DFT results

single zinc adatom at an A-type step, with its square microfacet, on Au(111) | transition-state theory on RPBE with r2SCAN+rVV10's prefactor (remark: the same calculation in r2SCAN+rVV10 missed its lab check on barriers; only a scale, as the barrier is under 3 kT) | hop frequency per pathway on the terrace at 100 °C 1.2e+11 s⁻¹ | hop frequency per pathway on the terrace at 250 °C 2.7e+11 s⁻¹ | hop frequency per pathway on the terrace at 400 °C 4.2e+11 s⁻¹